Calculated properties

According to PET-OMat-S (machine-learned potential), As substituting for Se (site 2 of 5) in Cd8S3Se5 (P3m1) (1 in 15) has a substitutional energy of 1.78 eV.
According to r2SCAN, a (100)-oriented surface of monoclinic Pd₅Se (C2/m) (slab thickness = 15.4 Å) has a work function of 5.05 eV.
According to PBEsol, a Sn-for-Zn substitution (Sn_Zn) (next to 2 Ga and 1 Zn) in orthorhombic Hf₂Zn₃Ga (Pmm2) (1 out of 18) has a DOS within ~0.4 eV of EF of 0.409 states/eV per atom.
According to rev-vdW-DF2, a Pt-for-Pd substitution (Pt_Pd) in cubic PdCu₃N (Pm-3m) (1 out of 8) (remark: doubtful: it includes the strain energy of another functional's geometry) has a substitutional energy of 0.43 eV.
According to PET-OMat-S (machine-learned potential), monoclinic VAlO₃ (P2₁/m) (remark: not the ground state) has a K0 of 132 GPa.
At the HSE06 level, a neutral missing Ag atom (V_Ag) (site 1 of 2) in monoclinic CsRbAg₂HfSe₄ (P2) (36-atom supercell, elemental reference states) (remark: doubtful: it includes the strain energy of another functional's geometry) shows an E_f of 1.85 eV.
At the HSE06 level, K substituting for La in La2AuZnSi2 (P-6m2) (1 in 8) shows a DOS within ~0.4 eV of EF of 0.389 states/eV per atom.
At the HSE06 level, a (100)-oriented surface of orthorhombic Rh₃Ga (Pmmn) (slab thickness = 6.6 Å) shows a work function of 4.68 eV.
According to HSE06, a La-for-Y substitution (La_Y) in orthorhombic YTaN₂ (Pnma) (1 out of 8) has a substitutional energy of 1.16 eV.
At the MACE-MPA-0 (machine-learned potential) level, rhombohedral Sc₄RhPd₂Ga (R-3m) shows a lowest q = 0 optical phonon frequency ν_opt (minus sign if imaginary) of 66.65 cm-1.
According to r2SCAN, Cu substituting for Ni in NiTa2O6 (P42/mnm) (1 in 4) has a length of lattice vector a of 4.728 angstrom, a c of 9.106 angstrom, an average of the 6 shortest interatomic distances from the doping site of 2.096 angstrom and a relative variation of the volume per atom of 0.267 %.
At the r2SCAN level, neutral Ru on the Si site (Ru_Si) (11-fold site) in trigonal Ru₂Ni₅Ge₂Si₂ (P3m1) (33-atom supercell, elemental reference states) shows an E_f of 2.64 eV.
At the HSE06 level, a sheet of MgSnGe2O6 (R3) (1 layer) (remark: doubtful) shows a conduction band minimum below the vacuum level of 1.94 eV.
According to B1WC, neutral Sb on the In site (Sb_In) (site 3 of 5) in monoclinic In₅GaP₄Sb₂ (Cm) (calculated in a cell of 36 atoms) has a theoretical largest eigenvalue gap in the neighborhood of the Fermi level of 0.812 eV and a theoretical gap between the highest occupied and lowest unoccupied levels of 0.812 eV.
At the BEEF-vdW level, a Sb-for-Te substitution (Sb_Te) (site 1 of 4) in hexagonal WTiMo₂Te₈ (P-6m2) (1 out of 24) shows a DOS within ~0.4 eV of EF of 0.436 states/eV per atom.
At the r2SCAN level, hexagonal Ti₇Nb₃Ga₃Sb₃ (P-62m) (remark: doubtful: the average over energy may be far from the value at the Fermi level itself, and can even change the other way) shows a DOS within ~0.4 eV of EF of 0.783 states/eV per atom.
At the HSE06 level, a Br-for-Te substitution (Br_Te) (site 1 of 2) in tetragonal Sc₄AsTe₃ (I4/mmm) (1 out of 12) shows a DOS within ~0.4 eV of EF of 0.431 states/eV per atom.
At the PBEsol level, a Zn-for-Cu substitution (Zn_Cu) (site 1 of 2) in tetragonal MnPtCu₂ (I-4m2) (1 out of 16) shows a DOS within ~0.4 eV of EF of 0.450 states/eV per atom, a degree of spin polarisation around EF of 4.11 %, a net spin magnetisation per cell of 0.145 μB and a highest spin moment of any atom of 3.586 μB.
According to r2SCAN, a Ga-for-Al substitution (Ga_Al) in 3R-CuAlO₂ (1 out of 7) has a length of lattice vector a of 2.863 angstrom, a c of 16.97 angstrom, an average of the 6 shortest interatomic distances from the doping site of 1.970 angstrom and a relative variation of the volume per atom of 1.437 %.
At the r²SCAN+rVV10 level, a Fe-for-W substitution (Fe_W) (next to 4 V and 4 W) in cubic NbVW₂ (F-43m) (x_Fe = 6.25%) shows a DOS within ~0.4 eV of EF of 0.769 states/eV per atom.
According to HSE12s, Ge substituting for P in MgSnP2O8 (C2/m) (1 in 6) (remark: doubtful) has a theoretical largest eigenvalue gap in the neighborhood of the Fermi level of 3.131 eV.
At the PBEsol level, orthorhombic Ni₂AgSn (Ama2) (remark: without LO-TO splitting) shows an ω_max(Γ) of 230 cm-1.
At the r2SCAN level, monoclinic TiMo₃Ge₇Si (Pm) shows a length of lattice vector a of 6.356 angstrom, a lattice constant b of 3.431 angstrom and a c of 8.646 angstrom.
According to HSEsol, orthorhombic W₂Ru₂Cu₃Ni (Fmmm) has a DOS within ~0.4 eV of EF of 0.499 states/eV per atom.
At the r2SCAN level, monoclinic HfZrTi₄N₆ (Cm) shows a mean atomic volume of 10.4 A^3/atom.
At the HSE06 level, a Nb-for-vanadium substitution (Nb_V) (4-fold site) in tetragonal Sc₂VO₅ (I-4) (1 out of 5) shows a theoretical gap between the highest occupied and lowest unoccupied levels of 0.497 eV, a net spin magnetisation per cell of 5 μB and a highest spin moment of any atom of 1.228 μB.
At the optB86b-vdW level, a C-for-O substitution (C_O) (site 1 of 2) in trigonal Mg₂SiO₄ (P-3m1) (1 out of 24) shows a theoretical gap between the highest occupied and lowest unoccupied levels of 1.769 eV.
According to HISS, a (110)-oriented surface of tetragonal Ba₄CaAg (P4/mmm) (slab thickness = 5.8 Å) has a work function of 2.33 eV.
At the HSE06 level, a neutral Fe-on-Rh antisite in CrFe4Rh (F-43m) (24-atom cell, from the pure elements) (remark: doubtful: it includes the strain energy of another functional's geometry) shows an E_f of -0.73 eV.
According to HSE06, a neutral missing Ge atom (V_Ge) in tetragonal Cs₂GeI₄ (I4/mmm) (calculated in a cell of 35 atoms) (remark: doubtful: the run may have ended in a false, metastable or unconverged electronic or spin state) has a theoretical largest eigenvalue gap in the neighborhood of the Fermi level of 2.232 eV, a net spin magnetisation per cell of 2 μB and a highest spin moment of any atom of 0.157 μB.
At the HSEsol level, the (101) surface of Mg2La3Ag (P4/mmm) (11.0 Å film) (remark: doubtful: it includes the strain energy of another functional's geometry) shows a specific surface energy of 0.98 J m⁻².
According to PBEsol, neutral Cu on the Pd site (Cu_Pd) in tetragonal TaPd₂Cu (I4/mmm) (32-atom supercell, elemental reference states) has an E_f of 1.27 eV.